Simulation summary

*CH₃CH₂CH₂ → *CH₃CH₂CH + *H over Ni(111) by rev-vdW-DF2 (remark: not checked against measurements) => reaction energy with each species adsorbed separately -0.28 eV
one Ni atom on a free-standing trigonal-prismatic (1H) MoS₂ monolayer missing two adjacent S atoms from its upper face by rev-vdW-DF2 on r²SCAN+rVV10 geometries (remark: the same calculation in r2SCAN+rVV10 missed its lab check) => adsorption energy at the most stable site, relative to the isolated atom (positive = bound) 4.39 eV, energy of the lowest-energy site referenced to the adatom on the pristine sheet -0.97 eV
(Mg, Hf)-codoped w-AlN with Mg on 16.7% and Hf on 16.7% of cation sites, (0001) growth plane, +1% biaxial strain, disorder represented by a single quasi-random Al₃₂Mg₈Hf₈N₄₈ supercell by r²SCAN+rVV10 => cell volume normalised by the number of cation sites 23.02 Å³, c/a ratio 1.523, mean internal coordinate u 0.3949, in-plane film stress, averaged over the two in-plane directions (tensile > 0) 3.1 GPa
CuZr2S4 (Fd-3m), r2SCAN structure by HSE06 + Boltzmann transport with a constant relaxation time (remark: the same calculation in r2SCAN missed its lab check on Hall coefficients for a constant mean free path) => low-field ordinary Hall constant at 295 K (positive if hole-like) -6.37 ×10⁻¹⁰ m³/C
gaseous Zn(tmeda)(C4H7)2 (C4H7 has SMILES [CH-]=C(C)C), from the crystal with space group P21/c, 4 formula units per primitive cell by rev-vdW-DF2 => magnitude of the molecular dipole 4.58 D, mean Zn-C bond length 1.960 Å, mean Zn-N bond length 2.374 Å
(0001)-oriented α-Al₂O₃ with a bare surface, band of the antisymmetric Al-O stretch of O bonded to three Al and Hf (mixed with the skeletal bend at Al bonded to six O; one mode per cell) at the reacting site after the step HfCl4 → HfCl3* + Cl*, simulation cell of 1.4 nm² by PBEsol (remark: the product may have lower forms) => average bond length for the stretching mode 1.794 Å
pristine (111) face of Cu₂O, ordered monolayer of the alcohol C8H18O (R-OH → RO* + H*, R = octyl, H* on a surface anion), packing density 3.23 molecules/nm², 1 per supercell by rev-vdW-DF2 (remark: not checked against measurements; a non-stoichiometric surface may be more stable; protons moved, so the layer isn't quite the equation's product; includes a rearrangement of the surface) => energy of reaction per attached molecule starting from the unfunctionalised substrate and the gas (negative if downhill) -1.76 eV, area-normalized reaction energy with respect to the uncoated substrate and the vapor (negative values favorable) -5.7 eV/nm²
*W(OH) → *WO + *H over W(110) by optB88-vdW//rev-vdW-DF2 (remark: the same calculation in rev-vdW-DF2 missed its lab check) => activation barrier relative to the adsorbed reactant 0.97 eV
β-gallia (No. 12), P dopant on an O site (P_O), 3-coordinated O site shared by two Ga tetrahedra, net charge +1, phosphorus shifted off the lattice site, phonon–carrier scattering omitted, orientation-averaged by HSE06 (partly with r²SCAN force constants) + T-matrix and Boltzmann transport (remark: the same calculation in r2SCAN missed its lab check on dopants that give free carriers; the defect's scattering is probably a little low) => 300 K lattice thermal conductivity at a defect density of 1E17 cm-3 16.2 W/m·K, phonon thermal conductivity at room temperature and a defect density of 1 × 10¹⁸ cm⁻³ 16.2 W/m·K, lattice thermal conductivity at room temperature for a defect concentration of 1 × 10¹⁹ cm⁻³ 15.8 W/m·K, lattice thermal conductivity (LTC) with 1 × 10^20 defects/cm^3 at room temperature 13.2 W/m·K, κ_lat(300 K) at a defect concentration of 1×10²¹ cm⁻³ 7.90 W/m·K
reaction Ir(hfac)(CO)2* → Ir(CF3C(O)CC(CF3)O)(CO)2* + H* on Ir(111), hfac: hexafluoroacetylacetonate by optB88-vdW//rev-vdW-DF2 (remark: this method puts whole depositions too far uphill) => reaction energy with each species adsorbed separately 0.01 eV
reactant complex for gas-phase abstraction from In(CH₃)₃ by atomic chlorine to give In(CH₂)(CH₃)₂ and HCl, S = 1/2 by PBE0-D3(BJ)//ωB97X-D3(BJ) (remark: not checked against measurements) => enthalpy relative to the separated reactants at 298 K -186.0 kJ mol⁻¹
amorphous In-Ga-Zn oxide (In:Ga:Zn = 5:1:6), O atom (bonded to 2 In and 1 Zn; to 4 In without the defect; 2.53 Å from the defect) at interstitial H (charge -1; as H on metal; nearest metals In at 1.9 Å, In at 1.9 Å, In at 2.8 Å, Zn at 3.0 Å and Zn at 3.2 Å) by HSE06 on r²SCAN geometries (remark: such values missed their lab check; a learned potential made the glass; usually not the lowest form at this charge) => ¹⁷O C_Q -4.55 MHz